Compound & Space group & System & experiment & Method & Remark & Calculated band gap [eV] \\
\hline
In$_2$BNP$_2$ & #8 & at the lattice parameters of Ga$_2$BNP$_2$ & - & HSE06 & doubtful & 0.38 \\
K$_5$H$_4$Br & #71 & - & - & r²SCAN & - & 4.00 \\
Ca$_5$MgLa$_4$ & #10 & - & - & HISS & - & 0.00 \\
GaAl$_2$As$_3$ & #156 & (10$\bar{1}$0) biaxial strain, ε$_∥$ = +2%, ε$_⊥$ = 0 & - & HSE06 & - & 1.69 \\
HfTiSe$_2$Te$_2$ & #6 & (100) in-plane biaxial strain of +1.5% & - & vdW-DF-C09 & - & 0.00 \\
InGeCrF6 & P3 & -0.75% uniaxial strain along [11-20] & - & TPSSh & - & 2.97 \\
AlGe$_3$C$_3$N & #6 & - & - & HSE06 & - & 2.81 \\
lead(II) telluride (PbTe) & #194 & -1.6% [11$\bar{2}$0] uniaxial strain & unstrained PbTe (phase not stated): band gap = 0.31 eV (300 K, at L point) & HSE06 & - & 0.44 \\
SrY$_3$Zn$_2$ & #123 & - & - & WC & - & 0.00 \\
Gd$_3$ScS & #221 & - & - & r²SCAN & - & 0.00 \\
LiAuP2 & C2/m & - & - & HSE06 & - & 0.79 \\
Sr2Li2HfSe5 & C2/m & -1% biaxial strain in the (001) plane & - & HSE06 & - & 1.48 \\
AuAl3As2Se2 & P-4m2 & - & - & LC-ωPBE & - & 6.31 \\
CH$_5$NO$_2$ & #7 & at 4 GPa & - & DD-RSH-CAM & - & 9.05 \\
CuAg & P6/mmm & on the lattice of CuIn & - & optB86b-vdW & - & 0.00 \\
YAuNi & #74 & - & - & LDA & - & 0.00 \\